Calculated properties

Ge, titanium at a substitutional site (TiGe), neutral charge state by GGA-PBEsol (remark: from a small supercell, whose images affect the defect strongly; the host's gap nearly or wholly closes in this functional) → k_stretch(Ti–Ge) for the 4 nearest Ge atoms 7.3 eV/Å²